1. Cr3Si-type triniobium aluminide: GGA-PBEsol density ρ 7.459 g/cm^3, average nearest-neighbour interatomic distance 2.648 Å, a 5.144 Å, mean interatomic distance between aluminum and its 12 nearest neighbouring atoms 2.876 Å; vs measured: density 7.2 g/cm³, a = 5.186 Å (Cr3Si type, annealed)